Computed values

[HSE06] YSr₄Se₅ (I4/m), neutral interstitial strontium (Srᵢ), 30-atom supercell: density of electronic states g(E) within roughly 0.4 eV on either side of the Fermi level = 0.287 states/eV per atom
[PBEsol] Au3Cu (Pm-3m), Ni substituting for Au, 1 in 24: density of electronic states g(E) within roughly 0.4 eV on either side of the Fermi level = 0.315 states/eV per atom